O$_4$RhSb (Imma) by r2SCAN -> O 2p orbital occupancy per atom 4.9, barycentre of the filled part of the O 2p band referenced to the valence band edge E$_v$ -4.04 eV